Calculated properties

At the DFT-PBE level, the (110) surface of V2CN (P4/mmm) (6.2 Å film) shows a mean NN distance of 2.002 angstrom, a z_max − z_min of the slab's atomic positions of 4.358 angstrom and a minimum interatomic distance of 1.914 angstrom.
Experiment gives SiO2 (cristobalite) a formation enthalpy of -909.5 kJ/mol (298 K, marked uncertain). At the r²SCAN+D3(BJ) level, SiO2 (P6222) (remark: doubtful: it includes the strain energy of another functional's geometry) shows a formation energy per atom of -2.93 eV/atom.
At the PBE+D2 level, Al3InN4 (P-43m) shows a volume of 11.7 Å3/atom.
According to DFT (LDA), Zr-site vanadium (8-fold site) in tetragonal Zr3GeO8 (#121) (1/6 substitution) has a net spin magnetic moment per cell of 1 μB and a max. atomic spin moment ms of 1.150 μB.
At the DFT-PBEsol level, the (11-20) trigonal Sn2CuCo surface (#164) (film 4.0 angstroms in thickness) shows a mean NN distance of 2.492 angstrom, a z_max − z_min of the slab's atomic positions of 2.820 angstrom and a minimum interatomic distance of 2.480 angstrom.
At the optB88-vdW level, an atomically thin sheet of GST124 (remark: doubtful) shows an ionization potential of 4.62 eV.
At the DFT-PBE level, the (100) tetragonal ordered Zr0.5Ti0.5O2 surface (#119) (film 3.9 angstroms in thickness) shows an ionization potential of 7.18 eV.
At the DFT (LDA) level, Se-site I (I_{Se}) in cubic palladium diselenide (1/16 substitution) shows a DOS within ~0.4 eV of EF of 0.574 states/eV per atom.
According to DFT-PBEsol, monoclinic ordered TaAs1.5P0.5 (#8) has a formation energy per atom of -0.57 eV/atom.
At the DFT-PBEsol level, the neutral O interstitial (O_{i}) in monoclinic SnPb4S4Te (#8) (30-atom supercell, elemental reference states) (remark: doubtful) shows a formation enthalpy of -0.66 eV.
At the DFT-PBE level, Ga substituting for Zn in Mg3ZnO4 (P4/mmm) (1 in 4) shows a calculated max. energy gap near EF of 2.008 eV and a calculated occupied-unoccupied gap of 0.000 eV.
At the DFT-PBE level, the (100) orthorhombic Al2In3As2Sb3 surface (#44) (film 4.4 angstroms in thickness) shows a γ_surf of 0.36 J/m².
According to DFT-r2SCAN, the (111) cubic Rb2SbCl6 surface (#225) (film 17.5 angstroms in thickness) has a mean NN distance of 2.742 angstrom, a z_max − z_min of the slab's atomic positions of 14.65 angstrom and a minimum interatomic distance of 2.513 angstrom.
According to DFT-r2SCAN, a neutral Mg monovacancy (V_{Mg}) (site 2 of 5) in orthorhombic ZnMg5O6 (#38) (supercell of 48 atoms) (remark: doubtful: the moment doesn't fit the electron count, so bands are partly filled on this k-mesh) has a net spin magnetic moment per cell of 1.101 μB and a max. atomic spin moment ms of 0.202 μB.
At the DFT-r2SCAN level, a neutral In vacancy in In2AlP2Sb (P-3m1) (24-atom cell) shows an average outward displacement of the defect's nearest neighbors of 0.135 angstrom and a largest host-atom relaxation distance of 0.434 angstrom.
At the DFT (LDA) level, Al-site Cd (Cd_{Al}) in alpha-aluminum trifluoride (#167) (1/8 substitution) shows a net spin magnetic moment per cell of 1 μB and a max. atomic spin moment ms of 0.193 μB.
At the DFT-PBEsol level, rhombohedral Ga2AlTiO6 (#146) shows a ρ of 5.327 g/cm3, a mean NN distance of 1.918 angstrom, a lattice constant a of 4.993 angstrom, a lattice parameter c of 13.44 angstrom, an average bond length from Ga to its 6 closest atoms of 2.015 angstrom and an average bond length from Ti to its 6 closest atoms of 2.040 angstrom.
At the optB86b-vdW level, a neutral H interstitial in WMoS2Te2 (P-6m2) (24-atom cell, from the pure elements) (remark: doubtful: it includes the strain energy of another functional's geometry) shows a formation enthalpy of 0.33 eV.
At the MACE-MPA-0+D3(BJ) (machine-learned potential) level, the (100) surface of La2Si3N4O3 (P-421m) (7.8 Å film) shows a γ_surf of 2.34 J/m².
At the PBE+D3(BJ) level, a sheet of 2H-SnS2 (P-3m1) (2 layers) shows a me* of 0.39 m0.
According to DFT-PBEsol, a neutral Ti vacancy in ZrTiN2 (R-3m) (32-atom cell) has a DOS within ~0.4 eV of EF of 0.329 states/eV per atom.
At the PET-OMat-S (machine-learned potential) level, trigonal V2Co3Si4 (#164) shows a Voigt–Reuss–Hill shear modulus of 59.14 GPa, a Young's modulus (Voigt–Reuss–Hill average) of 157.8 GPa, a C11 of 242.0 GPa, a C12 of 93.58 GPa, a C13 of 134.5 GPa and a C33 of 218.5 GPa.
According to DFT (LDA), Ca2PI (R-3m) (remark: doubtful: it includes the strain energy of another functional's geometry) has a formation energy per atom of -1.60 eV/atom.
At the r²SCAN+rVV10 level, the (100) surface of Nb2CN (C2/m) (6.7 Å film) shows a calculated energy gap of 0.00 eV.